clean W(110) vs. a-Si3N4, σ(NH2) = 4.3 nm⁻², σ(NH) = 4.3 nm⁻², initial uptake of Mo(CO)6 after the inhibitor butanal (100 Pa; a layer with a one-molecule gap in each cell wherever it stays), precursor at 10 Pa; transition-state theory on rev-vdW-DF2//r2SCAN+rVV10 (no better than guessing on published processes) (remark: this method missed its lab check on sticking probabilities; first steps on ideal surfaces, not a film's selectivity; one patch of a glass that a learned potential made; the slab has a lower form; this approach missed its lab check on selectivity; uptake on W(110) may be too high); log10(R_W(110)/R_Si3N4) for uptake at 150 °C 13.2; log10(R_W(110)/R_Si3N4) for uptake at 250 °C 11.5; log10(R_W(110)/R_Si3N4) for uptake at 350 °C 10.3